## SrPt3Al2 in P6/mmm, (30-31) surface
r²SCAN results
work function φ: 3.85 eV

## tetragonal Mg9PtAu8Sn9 intermetallic in I-4m2, no. 119, (100) facet
RPBE results
energy of hydrogen adsorption with the revised Perdew–Burke–Ernzerhof (RPBE) functional: 0.11 eV
energy of sulfur adsorption with the revised Perdew–Burke–Ernzerhof (RPBE) functional: -0.94 eV
DFT-RPBE ΔΔE_ads(H − S): 1.05 eV

## rhombohedral zinc aluminum oxide Zn3Al3O8 in R-3m, no. 166, neutral O vacancy (V_O), at the O-rich extreme
r²SCAN results
E_f: 1.38 eV

## tetragonal silver magnesium oxide AgMg15O16 in I4/mmm, no. 139
r²SCAN results
volume: 9.6 A^3/atom

## triclinic calcium scandium indium telluride CaSc7In8Te16 in P-1, no. 2
r²SCAN+rVV10 results
calculated density: 5.69 g/cc
energy relative to competing phases: 28 meV/atom
cohesive energy: 3.91 eV/atom
DOS(E_F): 0.06 per eV per atom

## tetragonal Nb2Cu2GeSi in P4mm, no. 99
r²SCAN results
calculated density: 7.99 g/cc
energy relative to competing phases: 0 meV/atom
cohesive energy: 5.30 eV/atom
DOS(E_F): 0.17 per eV per atom

## triclinic lutetium telluride LuTe3 in P-1, no. 2
r²SCAN+D4 results
volume: 34.1 A^3/atom

## ScFe2Si2 in I4/mmm, elements: metals
r²SCAN results
minimum site-exchange energy of two unlike atoms: 2.39 eV

## tetragonal neodymium cobalt silicide NdCoSi in P4/nmm, no. 129
GGA-PBEsol results
volume: 18.3 A^3/atom

## tetragonal magnesium zinc beryllium telluride Mg2ZnBeTe4 in I-4, no. 82
r²SCAN results
magnetic moment: 0.00 μB/atom

## tetragonal strontium tin arsenide SrSnAs2 in I4/mcm, no. 140
HSE06 with spin-orbit coupling results
calculated band gap: 0.37 eV

## Hf5Ni15C in P63mc, no spin
r²SCAN results
enthalpy of formation: -0.41 eV/atom

## BaSr2Sc6Zr6Sb6S3 in Pmmn
r²SCAN results
remark: the magnetic order is undecided
magnetic moment: 0.00 μB/atom

## trigonal potassium hafnium nitride KHf2N3 in P-3m1, no. 164
r²SCAN results
calculated density: 8.75 g/cc
energy relative to competing phases: -135 meV/atom
cohesive energy: 6.27 eV/atom

## hexagonal thallium tantalum oxide TlTa7O19 in P-6c2, no. 188, (0001) facet, on: anion
r²SCAN results
E_ads(H) on an anion: -2.53 eV

## orthorhombic niobium iridium boride Nb3Ir2B4 in Immm, no. 71, (010) facet
r²SCAN results
surface energy per unit area: 2.73 J/m2

## tetragonal barium silver copper telluride BaAgCuTe2 in P4/nmm, no. 129
HSE06+D3 results
volume: 25.8 A^3/atom

## NaCa12Sn4SbTe18 in Cm
r²SCAN results
enthalpy of formation: -1.38 eV/atom

## K3WO5 in P4/nmm
r²SCAN+U results
bulk modulus: 31 GPa

## Ga3AlO6 in Pna21
r²SCAN results
volume: 9.8 A^3/atom

## Na3Li3Cr2F12 in Ia-3d
r²SCAN+U results
remark: the magnetic order is undecided
magnetic moment: 0.30 μB/atom

## Ti4Co7Si4 in C2/c
r²SCAN results
calculated band gap: 0.00 eV

## tetragonal tantalum tungsten antimonide TaWSb in P4/nmm, no. 129
r²SCAN results
magnetic moment: 0.00 μB/atom

## triclinic palladium ruthenium iridium telluride PdRuIr2Te8 in P-1, no. 2
r²SCAN+rVV10 results
volume: 24.0 A^3/atom